DFT results

gas-phase reaction As(SiMe3)Cl2 → AsCl2 + SiMe3 by PBE0-D3(BJ) => bond dissociation enthalpy at 298 K 258.6 kJ/mol, reaction entropy at 298 K and 1 bar 177 J/(mol K)
bare Mo(110) slab, C atom (bonded to H, 2 C and Ru; one of 4 alike) of intact adsorbed tricarbonyl(1,3-cyclohexadiene)ruthenium, coverage 0.89 per nm² by RPBE ΔSCF on r2SCAN+rVV10 geometries (remark: its lab check passed, but had no case like this; a charge-transfer final state, so the main line may lie higher) => core-level C 1s binding energy (from the Fermi level, calibrated to one measured line) 284.07 eV
TiNF adsorbed on N/Ti-terminated TiN(100) by optB88-vdW//rev-vdW-DF2 (remark: the same calculation in rev-vdW-DF2 missed its lab check) => formation energy (against Ti(s), HF(g), NH3(g) and H2(g)) -1.89 eV
O interstitial in amorphous Ga-Zn-O (Ga:Zn = 5:1), at a site where it rests at charge 0 as a peroxide ion, with O bonded to Ga at 1.94 Å, Ga at 2.03 Å, and O bonded to Ga at 1.91 Å, Ga at 2.08 Å by HSE (remark: a learned potential made the glass; not checked against measurements, and a related check on crystals missed; a single hole may be bound too weakly; one site in one model; a lower form of another sort isn't counted) => effective correlation energy U -0.97 eV
polar Pca2₁ phase of HfO2 with 3.12 cat.% In and 3.12 cat.% Ta, stress-free, one quasi-random Hf30InTaO64 cell, single domain, axis 1 the long one and 3 along the polarization as counted from fluorite by GGA-PBEsol (remark: not checked against measurements) => piezoelectric constant d33 -2.0 pm/V, piezoelectric constant d31 -3.1 pm/V, piezoelectric constant d32 -1.7 pm/V, piezoelectric constant d15 -2.7 pm/V, piezoelectric constant d24 7.5 pm/V, piezoelectric constant d33,f of a clamped film (along c) -3.49 pm/V
α-quartz SiO2 in P3221, C on Si's site by HSE => distance from the C atom to its nearest neighbour, O (charge +2) 1.25 Å, displacement of the C atom from the lattice site (charge +2) 0.75 Å, distance from the C atom to its nearest neighbour, O (charge +1) 1.27 Å, displacement of the C atom from the lattice site (charge +1) 0.70 Å, distance from the C atom to its nearest neighbour, O (charge 0) 1.38 Å, displacement of the C atom from the lattice site (charge 0) 0.09 Å
Ru(0001) (clean surface), dicarbonyl(cyclopentadienyl)(ethyl)ruthenium adsorbed on a full inhibitor layer of (dimethylamino)trimethylsilane (bound by SiMe3(NMe2) → SiC5H14N* + ½ H2; 1.9 per nm²), less one molecule per cell,, 1.57 nm² cell by transition-state theory on rev-vdW-DF2//r2SCAN+rVV10 (remark: not checked against measurements; with estimated vibrations) => Arrhenius activation energy of molecular desorption (250 °C) 2.84 eV, log10 of the rate constant of molecular desorption in s⁻¹ (150 °C) -13.9, log10 of the rate constant of molecular desorption in s⁻¹ (250 °C) -7.4, log10 of the rate constant of molecular desorption in s⁻¹ (350 °C) -3.0
bixbyite In2O3, V_O-F_O, charge +1, atom: In with 4 O at 2.12 to 2.28 Å and 1 F at 2.52 Å, 1.9 Å from the defect by r2SCAN ΔSCF (remark: such values missed their lab check, which had only other elements) => initial-state part of the In 3d shift (relative to the same site in the perfect crystal) 0.89 eV